First-principles data

| Compound | Functional | Valence band offset ΔE_v (positive if lower in ZnO) [eV] | Conduction band offset ΔE_c (positive if lower in ZnO) [eV] |
|---|---|---|---|
| Cmcm InVO4(011) on P63mc ZnO(11-20) | r2SCAN+rVV10 with HSE06 band edges | -0.955 | 1.17 |